Calculated properties

2-atom Ni cluster adsorbed on Si(111) whose top Si atoms each carry one CH₃, lowest form found, unreacted with the surface
functional: rev-vdW-DF2
remark: the same calculation in r2SCAN+rVV10 missed its lab check; may include a change of the surface itself; an atom lies within the surface
energy per atom relative to the bulk metal: 1.51 eV